DFT results

r²SCAN+D3(BJ) predicts that an ultrathin sheet of CdI2-type SiS2 (2-layer slab) has a mean electron mass of 0.28 m_e.

WC predicts that Al5NAs4 (Cm, #8) has a mean electron mass of 0.12 m_e.

rVV10 predicts that Sn3GeS4Se4 (Pm, #6) (remark: doubtful: the gap is so narrow that the bands may be inverted) has a mean electron mass of 0.33 m_e.

r²SCAN-L predicts that Al4SnSiSe2 (I-4, #82) (remark: doubtful) has a mean electron mass of 0.38 m_e.

SCAN predicts that MgHgZnS3 (Imm2, #44) has a mean electron mass of 0.18 m_e.

PBEsol gives MgGa2SnAs4 (I-42m) a mean electron mass of 0.03 m_e.

TASK gives SnSi5N8 (Pm) a mean electron mass of 0.64 m_e.

TASK gives InSb3S6 (Cmc21) (remark: doubtful) a mean electron mass of 0.62 m_e.

PBEsol gives Sc4HfTiO10 (Amm2, #38) a mean electron mass of 3.17 m_e.

LDA gives an ultrathin sheet of Hf3TiS4Se4 (Pm, #6) (2-layer slab) (remark: doubtful: the gap is so narrow that the bands may be inverted) a mean electron mass of 0.44 m_e.

HSE06 gives InAl2PSb2 (Imm2, #44) a mean electron mass of 0.21 m_e.

rev-vdW-DF2 predicts that an ultrathin sheet of Mo3S2Se3Te (Cm, #8) (1L) has a mean electron mass of 0.55 m_e.